Crystal; Symmetry; System; experimental value; Theory; Remark; Result
In3GaO6; No. 206; -; -; r2SCAN; -; "density ρ 6.90 g/cm^3; energy relative to competing phases 37 meV atom⁻¹; cohesive energy per atom 4.56 eV atom⁻¹"
wurtz-stannite Ag2HgGeS4; -; -; Ag2HgGeS4 (orthorhombic): density = 5.629 g/cm³ (X-ray density); r2SCAN+rVV10; -; "density ρ 5.64 g/cm^3; energy relative to competing phases -3 meV atom⁻¹; cohesive energy per atom 3.21 eV atom⁻¹"
CrTiO4; No. 14; -; -; r2SCAN+U; -; mean atomic volume 10.0 Å³ per atom
BiGaO3; No. 54; -; -; HSE06; -; maximum directional lattice thermal conductivity κ_lat at T = 300 K (BTE with HSE06 force constants) 4.32 W/m·K
tetragonal NaTaO3; P4/mbm; -; NaTaO3 (Pnma): density = 7.127 g/cm³ (single crystal); r2SCAN+rVV10; -; "density ρ 7.12 g/cm^3; energy relative to competing phases 11 meV atom⁻¹; cohesive energy per atom 6.51 eV atom⁻¹"
gupeiite (triiron silicide); -; -; -; PBEsol; -; "phonon-limited electrical resistivity at 300 K in the lowest-resistivity direction 25.52 μΩ-cm; average transport spin polarization P (phonon scattering only) 11 %; absolute value of the average spin polarisation of the phonon-limited current 11 %; maximum current spin polarization in any direction (electron–phonon scattering only) 11 %"
defect chalcopyrite zinc indium telluride; -; -; -; r2SCAN+rVV10; -; LTC in the direction of easiest heat flow at 300 K from the phonon Boltzmann equation at the r2SCAN level 3.60 W/m·K
Al2SbP; No. 115; -; -; HSE06; -; mean atomic volume 24.6 Å³ per atom
Sc2Co2Ni15; No. 194; -; -; r2SCAN; -; "lowest optical phonon frequency 86 cm⁻¹; maximum zone-center phonon frequency without the nonanalytic correction 383 cm⁻¹; Sc vibrational wavenumber (in phase with its own images) 162.8 cm⁻¹"
Hg3TeS2; C2; -; -; HSE06; -; calculated energy band gap 1.38 eV
Cu2GaBS4; I-4; -; -; r2SCAN+rVV10; -; incompressibility 105 GPa
K3Ag3P2; R-3m; -; -; TASK; -; calculated E_g^dir − E_g (TASK) 0.00 eV
AuTlSb; No. 33; -; -; r2SCAN; -; incompressibility 56 GPa
LiZn3GaS5; P1; -; -; r2SCAN+rVV10; -; "rigidity modulus 30 GPa; modulus of elasticity in tension 78 GPa"
wurtz-stannite Li2CdSnS4; -; -; -; r2SCAN; -; high-frequency dielectric constant ε_∞ 4.62
Sn2SeBr2; No. 166; -; -; r2SCAN+rVV10; -; formation energy from the elements -0.64 eV atom⁻¹
Al3VO6; No. 146; -; -; r2SCAN+U; -; lowest optical phonon frequency 266 cm⁻¹
HfZr7; P-6m2; (10-13) surface; -; r2SCAN; -; surface energy per unit area 1.92 J m-2
Zr4CN; Imma; (110) surface; -; r2SCAN; -; work function Φ 3.49 eV
HoMgIn; No. 189; -; -; r2SCAN+rVV10; -; incompressibility 62 GPa
V2(SO4)3 (vanadium(III) sulphate); No. 148; -; -; r2SCAN+U; -; incompressibility 54 GPa
Ca11Al14O32; No. 5; -; -; HSE06; -; calculated energy band gap 4.92 eV
MgMnP2O7; No. 5; -; -; r2SCAN+U; -; magnetic moment 0.00 μ_B/atom
RbLaS4; No. 125; temperature: 900, bands: hse06, carriers: holes, doping: 19; -; AMSET without the carriers' screening of phonons (r2SCAN's bands fitted to HSE06's, with spin-orbit coupling); -; "AMSET hole drift mobility at T = 900 K 5 cm²/Vs; hole mobility μ_h at 900 K along the second-highest-mobility axis (AMSET) 8 cm²/Vs; relative contribution of polar optical phonons to hole scattering in the pure crystal at 900 K 97 %; Fröhlich scattering rate for holes in the pristine material at 900 K 484.9 per ps; hole drift mobility μ computed using AMSET at a carrier density of 10¹⁹ cm⁻³ and 900 K 5 cm²/Vs; AMSET electrical conductivity at 900 K for a hole concentration of 10¹⁹ cm⁻³ 8 S/cm"
MgBeSn2As4; No. 82; -; -; Boltzmann equation in r2SCAN+rVV10; -; "relative coherence contribution to the lattice thermal conductivity at 300 K (BTE, r2SCAN) 0.00 %; lattice thermal conductivity anisotropy ratio κ_max/κ_min at 300 K (BTE, r2SCAN) 1.10; lattice thermal conductivity along the least conductive direction at 300 K (BTE, r2SCAN) 14.95 W/m·K; mean relative phonon linewidth at 300 K (BTE, r2SCAN) 0.60 %; κ_l,avg (300 K, phonon BTE, r2SCAN) 15.96 W/m·K; mean phonon thermal conductivity κ_ph at 300 K and 20 nm grain size calculated using r2SCAN with van der Waals corrections 2.73 W/m·K"
Ba2InSbO6; No. 225; -; -; r2SCAN; -; "κ_lat along the a axis at 300 K from the phonon Boltzmann equation in r2SCAN 5.17 W/m·K; phonon thermal conductivity along b at 300 K from r²SCAN Boltzmann transport calculations 5.17 W/m·K; lattice contribution to the c-axis thermal conductivity at 300 K from Boltzmann transport theory at the r2SCAN level 5.17 W/m·K; κ-weighted median phonon MFP (r2SCAN, BTE, 300 K) 9.2 nm; Tr(κ_L)/3 of the isotopically pure material at 300 K (BTE, r2SCAN functional) 5.18 W/m·K; four-phonon (4ph) share of scattering among the phonons responsible for heat transport at 300 K from the Peierls–Boltzmann equation in r2SCAN 18.6 %"
CsNbS5; P21/c; (10-1) surface; -; r2SCAN; perhaps lowered by a distortion; surface energy per unit area 0.14 J m-2
TmMgSn; I4/mmm; -; -; r2SCAN; -; mean atomic volume 24.7 Å³ per atom
Al2BiAs; No. 122; temperature: 300, mass of: As, mass: 209.0; -; Boltzmann equation in r2SCAN+rVV10, with As's mass set to 209; -; "r2SCAN Boltzmann-transport lattice thermal conductivity κ_lat at 300 K, averaged over x, y and z, with the mass of one element artificially changed 27.25 W/m·K; phonon thermal conductivity κ_ph in the highest-κ direction at 300 K, from the Boltzmann equation with r2SCAN and a modified mass for one element 28.68 W/m·K; κ_lat along the lowest-conductivity axis (T = 300 K, BTE, r²SCAN, mass of one atomic species changed) 24.40 W/m·K; ratio of maximum to minimum directional lattice thermal conductivity at 300 K from the Boltzmann transport equation with r2SCAN and an altered atomic mass for one element 1.18; mean phonon thermal conductivity of the isotopically pure crystal at 300 K from the Boltzmann transport equation in r2SCAN, with the mass of one element altered 27.25 W/m·K; mean phonon Γ/ω at 300 K (r2SCAN BTE, atomic mass of one species altered) 0.31 %"
Sc2SiTe; No. 166; -; -; r2SCAN+rVV10; -; "density ρ 4.45 g/cm^3; energy relative to competing phases 48 meV atom⁻¹; cohesive energy per atom 5.02 eV atom⁻¹; N(E_F) 0.15 per eV per atom"
W2AlB2; Cmmm; -; -; r2SCAN; -; "density ρ 12.48 g/cm^3; energy relative to competing phases 50 meV atom⁻¹; cohesive energy per atom 6.68 eV atom⁻¹; N(E_F) 0.31 per eV per atom"
Y3CuO; No. 63; -; -; r2SCAN; the magnetic order is undecided; "maximum local magnetic moment 0.07 Bohr magnetons; μ_0M_s 0.06 T; magnitude of the spin polarization at the Fermi level 30 %"